α-quartz SiO2 (space group P3221), F on O's site next to Sn on Si's site, net spin 1 μB at charge 0 and 0 μB at charge -1, in a metastable form at charge -1 by DFT-r2SCAN (remark: it has rearranged away from the named sites; such values missed their lab check) => emission bandwidth at 0 K for electron capture by a center of charge 0 0.54 eV, PL FWHM (0 K, hole capture, initial charge -1) 0.54 eV